First-principles data

* Al3 As4 In1 (P-43m), Si at an interstitial site, alloy with an ordered atomic arrangement: DD-RSH-CAM (remark: the guest may have taken a host atom's site) minimum Si–As interatomic distance in charge state +4 2.36 angstrom